DFT results

Within r2SCAN, AuPdSc (Cmcm) is found to have a formation energy per atom of -0.81 eV atom⁻¹.
Within r2SCAN, Sr4NaSb3O12 (P21/c) is found to have a formation energy per atom of -2.37 eV atom⁻¹.
NaH2SI (Pmma) was studied in r2SCAN+rVV10, where its formation energy per atom equals -0.67 eV atom⁻¹.
NaH2As3O9 (P-1) was studied in r2SCAN, where its formation energy per atom equals -1.35 eV atom⁻¹.
VTlF2 (R-3m) was studied in r2SCAN+U+rVV10, where its formation energy per atom equals -2.05 eV atom⁻¹.
C10H10N4O2 (C2/c) was studied in r2SCAN+rVV10, where its formation energy per atom equals -0.16 eV atom⁻¹.
Co2Y7S2 (Imm2) was studied in r2SCAN, where its formation energy per atom equals -0.81 eV atom⁻¹.
Within r2SCAN, Sr8ZnAl2 (C2/m) is found to have a formation energy per atom of -0.10 eV atom⁻¹.
Within r2SCAN, AgMnLa2N (P4/mmm) is found to have a formation energy per atom of -0.72 eV atom⁻¹.
SrSbAs (Pm) was studied in r2SCAN+rVV10, where its formation energy per atom equals -0.85 eV atom⁻¹.
RhFe2Ta (P4/mmm) was studied in r2SCAN, where its formation energy per atom equals -0.16 eV atom⁻¹.
Within r2SCAN, IrCo2Nb (P4/mmm) is found to have a formation energy per atom of -0.24 eV atom⁻¹.